Simulation summary

GLLB-SC run on ferroelectric NbLiO3 [R3c, rhombohedral], ε_biax = +3% in the (0001) plane, all other strains zero finished: calculated direct gap Eg,dir = 5.895 eV; vs observed: unstrained NbLiO3 (R3c): smallest direct gap = 3.8 eV (single crystal, optical absorption)
LAK run on MoSeTe, sheet, +3% uniaxial strain along a shortest lattice vector, other dimensions held finished: calculated direct gap Eg,dir = 1.273 eV